Calculated properties

formula; case; method; remark; result
near-interface titanium interstitial in SiO2/Si(001) model 2; 1.0 Å into the Si from interface 1, bonded to 3 O + 1 Si at charge +2, bonded to 3 O + 1 Si at charge -1; r2SCAN meta-GGA; one site in one model; +1/-1 trap level above the silicon valence band edge 0.60 eV
O vacancy near the interface of HfO2/SiO2 on Si(001) (model 2); 2.4 Å into the amorphous SiO2 from interface 3, the second interface of SiO2 with HfO2, at a site bonded to 2 Si; r2SCAN meta-GGA; "one site in one model; one charge is only metastable; the same calculation in HSE06 missed its lab check"; +2/0 trap level above the silicon valence band edge -0.89 eV
Hf on Si's site near the interface of HfO2 on Si(001); 0.4 Å into the amorphous HfO2 from interface 2, the lower (001) face of Si against HfO2, at a site bonded to 2 O + 2 Si; r2SCAN meta-GGA; "one site in one model; one charge is only metastable; the glass itself may hold the carrier; includes a wider rearrangement of the stack; the same calculation in HSE06 missed its lab check"; 0/-1 trap level above the silicon valence band edge 1.42 eV
a Si vacancy with added 3 H near the interface of Si4O5N2 on Si(001); 1.0 Å into the Si from interface 1; HSE06 hybrid DFT; "one site in one model; one charge is only metastable; includes a wider rearrangement of the stack; its depth differs with its charge; this method missed its lab check"; +3/+2 trap level above the silicon valence band edge -1.23 eV